crystal, symmetry, functional, formation energy [eV per atom]
Pd₆BeSb₂, P-62m, r²SCAN, -0.47
ZrTaCu₂Ge₄, P4mm, r²SCAN, -0.34
Ca2Au3In5, Cmc21, r²SCAN, -0.58
MgCo₃Si₇, R-3c, r²SCAN, -0.24
NbV2Ir, P42/mmc, r²SCAN, -0.45
CuSb₂Xe₄F₂₀, I-4, r2SCAN+U+rVV10, -1.62
Gd₆IrI₁₀, P-1, r2SCAN+rVV10, -1.47
YSc2Pd4In, R-3m, r²SCAN, -0.85
Sc₂CoIr, Fm-3m, r²SCAN, -0.76
Rb2CaHfTe4, P2/m, r2SCAN+rVV10, -1.35
Pt₃Ge₂Si₂, C2/m, r²SCAN, -0.47
C₇H₈N₂O₃, Pnma, r2SCAN+rVV10, -0.19
K₄Ta₂O₇, C2/m, r²SCAN, -2.55
C12H14N2NiO4, C2/c, r2SCAN+rVV10, -0.33
Ca2CuGa6, P-3m1, r²SCAN, -0.38
Sr₂Au₃, Immm, r²SCAN, -0.77